DFT results

Boltzmann equation in PET-MAD, on a structure that the potential relaxed and DFT didn't run on TaBa₂Na₃O₆ (space group Fddd), temperature: 300 finished: off-diagonal share of the lattice thermal conductivity at 300 K in an MLIP-based BTE calculation = 27 %, relative contribution of four-phonon processes to the scattering of heat-carrying modes at 300 K, from the Boltzmann transport equation with a machine-learned potential = 8 %, phonon mean free path at 50% cumulative lattice thermal conductivity at 300 K (BTE, machine-learning potential) = 7.1 nm
Boltzmann equation in PET-MAD, on a structure that the potential relaxed and DFT didn't run on Cu2MgTiS4 (space group P-42m), temperature: 300 finished: off-diagonal share of the lattice thermal conductivity at 300 K in an MLIP-based BTE calculation = 2 %, relative contribution of four-phonon processes to the scattering of heat-carrying modes at 300 K, from the Boltzmann transport equation with a machine-learned potential = 10 %, phonon mean free path at 50% cumulative lattice thermal conductivity at 300 K (BTE, machine-learning potential) = 99.5 nm
Boltzmann equation in PET-MAD, on a structure that the potential relaxed and DFT didn't run on NbS2Cl2 (space group C2/m), temperature: 300 finished: off-diagonal share of the lattice thermal conductivity at 300 K in an MLIP-based BTE calculation = 2 %, relative contribution of four-phonon processes to the scattering of heat-carrying modes at 300 K, from the Boltzmann transport equation with a machine-learned potential = 8 %, phonon mean free path at 50% cumulative lattice thermal conductivity at 300 K (BTE, machine-learning potential) = 43.6 nm
Boltzmann equation in PET-MAD, on a structure that the potential relaxed and DFT didn't run on LaKSe₃ (space group Pmmn), temperature: 300 finished: off-diagonal share of the lattice thermal conductivity at 300 K in an MLIP-based BTE calculation = 18 %, relative contribution of four-phonon processes to the scattering of heat-carrying modes at 300 K, from the Boltzmann transport equation with a machine-learned potential = 12 %, phonon mean free path at 50% cumulative lattice thermal conductivity at 300 K (BTE, machine-learning potential) = 11.9 nm
Boltzmann equation in PET-MAD, on a structure that the potential relaxed and DFT didn't run on RuHfTe (space group F4̄3m), temperature: 300 finished: off-diagonal share of the lattice thermal conductivity at 300 K in an MLIP-based BTE calculation = 1 %, relative contribution of four-phonon processes to the scattering of heat-carrying modes at 300 K, from the Boltzmann transport equation with a machine-learned potential = 3 %, phonon mean free path at 50% cumulative lattice thermal conductivity at 300 K (BTE, machine-learning potential) = 32.7 nm
Boltzmann equation in PET-MAD, on a structure that the potential relaxed and DFT didn't run on ScMgBO₄ (space group P2₁/m), temperature: 300 finished: off-diagonal share of the lattice thermal conductivity at 300 K in an MLIP-based BTE calculation = 9 %, relative contribution of four-phonon processes to the scattering of heat-carrying modes at 300 K, from the Boltzmann transport equation with a machine-learned potential = 13 %, phonon mean free path at 50% cumulative lattice thermal conductivity at 300 K (BTE, machine-learning potential) = 9.4 nm
Boltzmann equation in PET-OMat, on a structure that the potential relaxed and DFT didn't run on VCu₃Te₂S₂ (space group Cmm2), temperature: 300 finished: off-diagonal share of the lattice thermal conductivity at 300 K in an MLIP-based BTE calculation = 1 %, relative contribution of four-phonon processes to the scattering of heat-carrying modes at 300 K, from the Boltzmann transport equation with a machine-learned potential = 15 %, phonon mean free path at 50% cumulative lattice thermal conductivity at 300 K (BTE, machine-learning potential) = 93.9 nm
Boltzmann equation in PET-MAD, on a structure that the potential relaxed and DFT didn't run on Ga₂BaO₄ (space group Ama2), temperature: 300 finished: off-diagonal share of the lattice thermal conductivity at 300 K in an MLIP-based BTE calculation = 22 %, relative contribution of four-phonon processes to the scattering of heat-carrying modes at 300 K, from the Boltzmann transport equation with a machine-learned potential = 13 %, phonon mean free path at 50% cumulative lattice thermal conductivity at 300 K (BTE, machine-learning potential) = 9.1 nm
Boltzmann equation in PET-MAD, on a structure that the potential relaxed and DFT didn't run on La₂GeI₂ (space group R3̄m), temperature: 300 finished: off-diagonal share of the lattice thermal conductivity at 300 K in an MLIP-based BTE calculation = 1 %, relative contribution of four-phonon processes to the scattering of heat-carrying modes at 300 K, from the Boltzmann transport equation with a machine-learned potential = 10 %, phonon mean free path at 50% cumulative lattice thermal conductivity at 300 K (BTE, machine-learning potential) = 40.6 nm
Boltzmann equation in PET-OMAD, on a structure that the potential relaxed and DFT didn't run on RuTaSb (space group F4̄3m), temperature: 300 finished: off-diagonal share of the lattice thermal conductivity at 300 K in an MLIP-based BTE calculation = 0.0 %, relative contribution of four-phonon processes to the scattering of heat-carrying modes at 300 K, from the Boltzmann transport equation with a machine-learned potential = 3 %, phonon mean free path at 50% cumulative lattice thermal conductivity at 300 K (BTE, machine-learning potential) = 52.2 nm
Boltzmann equation in PET-MAD, on a structure that the potential relaxed and DFT didn't run on PdCuKO₂ (space group Pnma), temperature: 300 finished: off-diagonal share of the lattice thermal conductivity at 300 K in an MLIP-based BTE calculation = 12 %, relative contribution of four-phonon processes to the scattering of heat-carrying modes at 300 K, from the Boltzmann transport equation with a machine-learned potential = 22 %, phonon mean free path at 50% cumulative lattice thermal conductivity at 300 K (BTE, machine-learning potential) = 4.3 nm
Boltzmann equation in PET-MAD, on a structure that the potential relaxed and DFT didn't run on NaIrS2 (space group R-3m), temperature: 300 finished: off-diagonal share of the lattice thermal conductivity at 300 K in an MLIP-based BTE calculation = 1 %, relative contribution of four-phonon processes to the scattering of heat-carrying modes at 300 K, from the Boltzmann transport equation with a machine-learned potential = 11 %, phonon mean free path at 50% cumulative lattice thermal conductivity at 300 K (BTE, machine-learning potential) = 59.4 nm